Within DFT (PBEsol), GaAlN2 (P3m1) (+2% biaxial strain in the (0001) plane) (remark: without LO-TO splitting) is found to have an ω$_{max}$(Γ) of 685 1/cm. Within DFT (PBEsol), Cs2AgGaF6 (Fm-3m) is found to have a ν$_{H}$ of 0.375, a speed of sound (longitudinal, polycrystalline) of 3.565 km s⁻¹, a shear sound speed (polycrystalline) of 1.593 km s⁻¹ and a θ$_{D}$ from elastic constants of 209.0 K.